CeMgHg2 [Fm-3m] / PET-OMat, Reuss's bound at 300 K (on a structure that the potential relaxed and DFT didn't) / Reuss bulk modulus at 300 K by a learned potential: 40 GPa